First-principles data

crystal; symmetry; theory; formation energy [eV per atom]
VSr3NaO6; No. 167; PBE+U; -2.83